Computed values

Q: What does ωB97M-V/SMD//B3LYP-D4 with 12 explicit outer waters give for the aqueous half-reaction [TeO2F4]²⁻ + 2 H⁺ + 2 e⁻ ⇌ [TeOF4]²⁻ + H2O (remark: the method's mean absolute error on like measurements is 0.19 V)?
A: The E° vs SHE is 1.18 V.

Task: estimate the PBE0-D3(BJ)/SMD//B3LYP-D4 with no outer waters and a literature proton hydration energy result for the one-electron reduction of [TiF3(H2O)3]⁺ to [TiF3(H2O)3] in aqueous solution (remark: the same calculation in ωB97M-V/SMD missed its lab check; the method's mean absolute error on like measurements is 0.38 V).
Answer: E° vs SHE 0.06 V

Task: estimate the ωB97M-V/C-PCM//B3LYP-D4 with no outer waters result for the electrode reaction [Sn(HPO4)(OH)3(H2O)2]⁻ + 2 H⁺ + 2 e⁻ = [Sn(HPO4)(OH)(H2O)]⁻ + 3 H2O in water (ligand, in any protonation state: phosphate) (remark: the same calculation in ωB97M-V/SMD missed its lab check).
Answer: E° vs SHE 0.27 V

Task: estimate the r2SCAN-D4/SMD//B3LYP-D4 with 12 explicit outer waters result for the aqueous half-reaction [VO3F]²⁻ + H2O + H⁺ + e⁻ ⇌ [VOF(OH)3]²⁻ (remark: the method's mean absolute error on like measurements is 0.30 V).
Answer: E° vs SHE -0.04 V

Task: estimate the r2SCAN-D4/SMD//B3LYP-D4 with 12 explicit outer waters result for the 2-electron reduction of [Sn(C6H6O7)(OH)2(H2O)2] to [Sn(C6H4O7)(H2O)]²⁻ in water with release of 3 H2O (ligand, in any protonation state: citrate) (remark: the method's mean absolute error on like measurements is 0.30 V).
Answer: E° vs SHE -0.05 V

Task: estimate the PBE0-D3(BJ)/SMD//B3LYP-D4 with 12 explicit outer waters result for the aqueous half-reaction [Cu(C8H4O4)(H2O)4] + e⁻ ⇌ [Cu(C8H4O4)(H2O)2]⁻ + 2 H2O (ligand, in any protonation state: phthalate) (remark: the method's mean absolute error on like measurements is 0.19 V).
Answer: E° vs SHE 0.18 V

Q: What does r2SCAN-D4/SMD//B3LYP-D4 with 12 explicit outer waters give for the aqueous half-reaction [TeOF5(OH)]²⁻ + 2 H⁺ + 2 e⁻ ⇌ [TeF5(OH)]²⁻ + H2O (remark: the method's mean absolute error on like measurements is 0.30 V)?
A: The E° vs SHE is 1.25 V.

Q: What does ωB97M-V/C-PCM//B3LYP-D4 with no outer waters give for the aqueous half-reaction [AsO2(HPO4)(OH)]²⁻ + 2 H⁺ + 2 e⁻ ⇌ [As(PO4)(OH)2]²⁻ + H2O (ligand, in any protonation state: phosphate) (remark: the same calculation in ωB97M-V/SMD missed its lab check)?
A: The E° vs SHE is 0.43 V.